First-principles data

compound  symmetry  case  method  remark  formation energy [eV/atom]
monoclinic ScYN$_{2}$  No. 12  -  PBE  doubtful: it includes the strain energy of another functional's geometry  -1.99
cubic Cs$_{2}$SeBr$_{6}$  No. 225  -  r2SCAN  -  -1.22
monoclinic Sn$_{2}$SiGe$_{3}$  No. 8  -  PET-OMAD-S (machine-learned potential)  -  0.05
trigonal ordered Al$_{0.25}$Ga$_{0.75}$N  No. 156  -  PBE+D3(BJ)  doubtful: it includes the strain energy of another functional's geometry  -0.96
trigonal ordered In$_{0.5}$Ga$_{0.5}$O  No. 156  2D sheet, 1-layer  MACE-MPA-0 (machine-learned potential)  doubtful: it includes the strain energy of another functional's geometry  -1.44
orthorhombic HgCdMgTe$_{3}$  No. 21  -  PBEsol  -  -0.44
monoclinic ordered Ba$_{1.5}$Sr$_{0.5}$OI$_{2}$  No. 8  -  PBE+D3  doubtful: it includes the strain energy of another functional's geometry  -2.38
trigonal AlIn$_{2}$SbAs$_{2}$  No. 156  -  PBE+D3(BJ)  doubtful: it includes the strain energy of another functional's geometry  -0.14
trigonal GeSSe  No. 156  -  TPSS  doubtful: it includes the strain energy of another functional's geometry  -0.17
rhombohedral ordered Al$_{0.5}$InGa$_{0.5}$O$_{3}$  No. 146  -  PBE  doubtful: it includes the strain energy of another functional's geometry  -1.92
Mg6CdHgZn4O12  P1  -  PBEsol  -  -1.95
orthorhombic Pt$_{2}$Ni$_{2}$FeY  No. 38  -  r2SCAN  doubtful: it includes the strain energy of another functional's geometry  -0.55